First-principles data

Formula; Symmetry; System; Theory; Remark; Substitution energy E_sub [eV]
L10 IrV; P4/mmm; antimony incorporated on the iridium sublattice (Sb(Ir)), 1 of 16 replaced; DFT (r2SCAN); -; 0.96
delafossite AlAgO2; R-3m; hydrogen incorporated on the oxygen sublattice (H(O)), 1 of 14 replaced; DFT (r2SCAN); -; 4.97
Al2Ti5C3; R-3m; magnesium incorporated on the aluminum sublattice (Mg(Al)), 1 of 8 replaced; hybrid DFT (HSE06); -; 1.26
SnHfS2Te2; P-3m1; selenium incorporated on the sulfur sublattice (Se(S)), 1 of 8 replaced; rVV10; -; 0.26
ZrTiCN; R3m; selenium incorporated on the nitrogen sublattice (Se(N)), 1 of 7 replaced; BLYP; doubtful: it includes the strain energy of another functional's geometry; 3.75
ordered In0.25Ga0.75As0.25Sb0.75; Pm; phosphorus incorporated on the antimony sublattice (P(Sb)) (site 2 of 3), 1 of 12 replaced; hybrid DFT (HSE06); -; -0.58
cubic Laves phase Al2La; Fd-3m; germanium incorporated on the aluminum sublattice (Ge(Al)), 1 of 16 replaced; hybrid DFT (HSE06); -; -0.23
Ru2Sr2As2N; C2/m; antimony incorporated on the arsenic sublattice (Sb(As)), 1 of 8 replaced; PET-OMAD-S (machine-learned potential); -; 0.56
rhombohedral BaTiO3; R3m; Cd substituting for Ti, 1 in 7; rMS-RPBEl; doubtful: it includes the strain energy of another functional's geometry; 9.37
MAX-phase GaMo2C; -; bromine incorporated on the carbon sublattice (Br(C)), 1 of 8 replaced; DFT (r2SCAN); -; 4.12
SnCdCu2S2Se2; C2; bromine incorporated on the selenium sublattice (Br(Se)), 1 of 8 replaced; DFT (r2SCAN); -; 0.43
CdSc2Se4; I41/amd; calcium incorporated on the scandium sublattice (Ca(Sc)), 1 of 8 replaced; MS0; doubtful: it includes the strain energy of another functional's geometry; 1.55
MgGa2; I4/mmm; Zn substituting for Mg, 1 in 9; DFT (r2SCAN); -; 0.36
orthorhombic BeSiN2; Pna21; tin incorporated on the silicon sublattice (Sn(Si)), 1 of 8 replaced; DFT-LDA; doubtful: it includes the strain energy of another functional's geometry; 4.48
Ni3Si; Pm-3m; rhodium incorporated on the nickel sublattice (Rh(Ni)), 1 of 24 replaced; PET-OMat-S (machine-learned potential); -; 0.15
Pb2SnS2Se; P1; Cl substituting for Se (next to 3 Pb and 3 Sn), 1 in 6; DFT (r2SCAN); doubtful; -0.14
SnLaO; P4/nmm; nitrogen incorporated on the oxygen sublattice (N(O)), 1 of 8 replaced; DFT (PBEsol); -; 3.95
bixbyite Sc2O3; -; calcium incorporated on the scandium sublattice (Ca(Sc)) (site 1 of 2), 1 of 16 replaced; hybrid DFT (HSE06); -; 5.46
Ni6CaAs4; P-6m2; copper incorporated on the nickel sublattice (Cu(Ni)) (11-fold site), 1 of 18 replaced; DFT (PBEsol); -; 0.66
LaRhSn5; P4/mmm; Ga substituting for Sn (11-fold site), 1 in 20; DFT (PBEsol); -; -0.11
Zr2TaC2N; P3m1; B substituting for C (next to 3 Ta and 3 Zr), 1 in 8; DFT (PBEsol); -; 0.48
orthorhombic SnCd2O4; -; nickel incorporated on the tin sublattice (Ni(Sn)), 1 of 4 replaced; WC; doubtful: it includes the strain energy of another functional's geometry; 3.59
4H(a)-TaSe2; -; rhenium incorporated on the tantalum sublattice (Re(Ta)) (site 3 of 3), 1 of 12 replaced; BEEF-vdW; -; 1.00
CuY3O6; P-1; scandium incorporated on the yttrium sublattice (Sc(Y)) (6-fold site), 1 of 9 replaced; hybrid DFT (HSE06); -; 0.11